{"compound": "Ga2 P4 Zn1", "space_group": "C2/c", "method": "HSE06 hybrid DFT", "computed smallest direct band-gap energy E_g,dir [eV]": 1.24}
{"compound": "Ba4 F7 Sb1 Te2", "space_group": "R3m", "method": "HSE06+D3", "computed smallest direct band-gap energy E_g,dir [eV]": 1.87, "theoretical density [g/cm3]": 5.49, "energy relative to the most stable decomposition products [meV atom⁻¹]": 43}
{"compound": "AgGaSiSe4", "space_group": "I-4", "method": "HSE06 hybrid DFT", "computed smallest direct band-gap energy E_g,dir [eV]": 2.89}
{"compound": "N1 O1 Pa1", "space_group": "P4/nmm", "method": "HSE06 hybrid DFT", "computed smallest direct band-gap energy E_g,dir [eV]": 3.10}
{"compound": "F7 K1", "space_group": "I-43m", "method": "HSE06 hybrid DFT", "computed smallest direct band-gap energy E_g,dir [eV]": 4.29}
{"compound": "Ba2 Lu1 Rb1 S4", "space_group": "Cmmm", "method": "HSE06 hybrid DFT", "computed smallest direct band-gap energy E_g,dir [eV]": 3.06}
{"compound": "lutetium oxychloride", "space_group": "R-3m", "method": "HSE06 hybrid DFT", "computed smallest direct band-gap energy E_g,dir [eV]": 6.36}
{"compound": "As3 Cd4 K1", "space_group": "P4/mmm", "method": "HSE06 hybrid DFT", "computed smallest direct band-gap energy E_g,dir [eV]": 0.48}
{"compound": "Mg1 O4 Rb2 Sn1", "space_group": "P2/m", "method": "HSE06 hybrid DFT", "computed smallest direct band-gap energy E_g,dir [eV]": 4.24}
{"compound": "distorted infinite-layer CaFeO2", "method": "HSE06 hybrid DFT", "computed smallest direct band-gap energy E_g,dir [eV]": 2.91, "theoretical density [g/cm3]": 4.15}
{"compound": "Ba1 P2 S6 Sn1", "space_group": "P21", "method": "HSE06 hybrid DFT", "computed smallest direct band-gap energy E_g,dir [eV]": 3.37, "computed band gap including spin-orbit coupling [eV]": 3.33}
{"compound": "fcc lanthanum trihydride", "method": "HSE06 hybrid DFT", "computed smallest direct band-gap energy E_g,dir [eV]": 0.42, "theoretical density [g/cm3]": 5.50, "energy relative to the most stable decomposition products [meV atom⁻¹]": 12, "expt.": "optical gap 1.87 eV, density 5.26 g/cm³"}